Calculated properties

Crystal	Case	Method	Remark	Result
α-cristobalite SiO₂(101) surface with 4.9 single silanols/nm²	etch step (*O)Si(OH)3 + H2O(g) + NH3(g) → *OH + NH3(g) + Si(OH)4(g) (H2O breaking the last Si-O back bond, with NH3 as the proton's relay; once the site has reacted with 2 H2O), supercell cross-section 1.63 nm²	HSE06-D3(BJ)//r2SCAN+rVV10	r2SCAN+rVV10 missed its lab check on barriers	activation barrier relative to the adsorbed reactants 1.22 eV; ETS (relative to separated reactants) -0.07 eV; reverse activation energy from an intermediate 0.90 eV; overall activation barrier including desorption (largest uphill energy difference from any state to a later one) 2.01 eV
H-terminated Si(110) except at the reaction site	reaction BCl3(g) → BCl2* + Cl* (dissociative adsorption) at two bonded surface atoms (bare Si and bare Si), periodic surface cell, 1.25 nm²	rev-vdW-DF2//r2SCAN+rVV10	r2SCAN+rVV10 missed its lab check on barriers; a barrierless path may exist	activation barrier relative to the adsorbed state 0.03 eV; TS energy vs. separated reactants -0.32 eV; reverse barrier 1.79 eV; overall energy barrier (largest rise from any state to a later one) 0.03 eV
Si(001)-(2×1):H surface with SB steps of the nonrebonded type, bare only at the reaction site	reaction CH3* + H* → CH4(g) (recombinative desorption) at two neighbouring atoms of a step's edge (Ge-CH3 and Ge-H), periodic surface cell, 4.73 nm²	RPBE//r2SCAN+rVV10	r2SCAN+rVV10 missed its lab check on barriers; a spin crossing wasn't calculated; a state with two lone dangling bonds may have a lower, spin-polarized form	forward activation energy 2.34 eV
β-Si₃N₄(10-10) with NH₂ and NH coverages of 4.5 and 4.5 nm⁻²	etch step (*N)3Si(NH2) + HF(g) + HF(g) → (*N)2SiF(NH2) + *NH + HF(g) (HF breaking the Si-N back bond, with a second HF as the proton's relay), supercell cross-section 1.32 nm²	HSE06-D3(BJ)//r2SCAN+rVV10 with a ωB97M-V cluster correction	r2SCAN+rVV10 missed its lab check on barriers; a higher saddle may lie on the way; a lower adsorbed state, with the proton already passed, may exist; a lower path may exist; a proton is already shared or passed in the adsorbed state; the saddle covers only a later part of the step	activation barrier relative to the adsorbed reactants 2.01 eV
otherwise H-passivated 4H-SiC(000-1)	reaction H(g) + CH3* → CH2* + H2(g) (abstraction by a radical) at a surface C atom, adjacent C-H group, surface supercell of 0.98 nm²	ωB97M-V//r2SCAN+rVV10 with a CCSD(T) cluster correction	r2SCAN+rVV10 missed its lab check on barriers	activation barrier relative to the adsorbed state 0.36 eV; TS energy vs. separated reactants 0.37 eV; reverse activation energy from the adsorbed products 0.71 eV; overall barrier height, largest energy difference between any state and a later, higher one, counting desorption 0.37 eV
TiO₂ in the amorphous state	reaction Ti-O + H2O → Ti-OH + H-O of one molecule with one Ti-O bond, at the bond with the most stable TS found	PBE0-D3(BJ) on r2SCAN+rVV10 geometries	barely checked against measurements; a learned potential made the glass; probably about 0.2 eV too low, to judge by coupled cluster on molecules; the search is unsure in glasses with a metal; the attacked bond doesn't fully break	energy barrier relative to the most stable pre-reaction complex at the bond 0.51 eV
clean Ge(001) 2×1	reaction SiH3Cl(g) → SiH2Cl* + H* (dissociative adsorption) at the two atoms of one dimer (bare Ge and bare Ge), periodic surface cell, 2.56 nm²	RPBE//r2SCAN+rVV10	r2SCAN+rVV10 missed its lab check on barriers	activation barrier relative to the adsorbed state 0.57 eV; TS energy vs. separated reactants 0.64 eV; reverse barrier 1.45 eV; overall energy barrier (largest rise from any state to a later one) 0.64 eV
hydroxylated monoclinic ZrO2(-111), with 4.5 bridging OH per nm²	reaction O-HfCl3* + H2O → O-HfCl2(OH)* + HCl (co-reactant's ligand exchange; following O-H* + HfCl4 → O-HfCl3* + HCl; the grafted Hf is bonded to two O and one OH of the surface), 1.33 nm² cell	HSE06-D3(BJ)//r2SCAN+rVV10	r2SCAN+rVV10 missed its lab check on barriers; a higher saddle may lie on the way; a lower path may exist; the barrier may be largely the molecule's release from another site; the products lie above the transition state; the saddle covers only part of the step	activation barrier relative to the adsorbed state 1.17 eV; TS energy vs. separated reactants -0.19 eV; overall barrier height, largest energy difference between any state and a later, higher one, counting desorption 1.93 eV
GaN(0001) with three OH and one H₂O per four surface Ga atoms	reaction OH* + BuSH → SBu* + H2O (BuSH = butanethiol), simulation cell cross-section 1.05 nm²	ωB97M-V//r2SCAN+rVV10	r2SCAN+rVV10 missed its lab check on barriers; a lower path may exist; other bonds change too; the polar slab has an unscreened field; the slab has a lower form	activation energy from the adsorbed state 1.34 eV; apparent activation energy relative to the separated reactants 0.73 eV
TiN(100) (clean surface)	reaction Mo(C6H6)2 → C12H11Mo* + H* (by C-H scission, on the surface's metal atoms) at a full inhibitor layer of bis(dimethylamino)dimethylsilane (bound by SiMe2(NMe2)2 → SiC4H12N* + C2H6N*; 1.1 per nm²), less one molecule per cell,, simulation cell cross-section 1.78 nm²	optB88-vdW//r2SCAN+rVV10	not checked against measurements; its electronic state is in doubt	activation energy from the adsorbed state 1.61 eV